Simulation summary

| formula | symmetry | functional | optical birefringence | optical index n |
|---|---|---|---|---|
| monoclinic Tl4CaBr6 | C2/m | r2SCAN, of the electrons alone | 0.063 | 1.986 |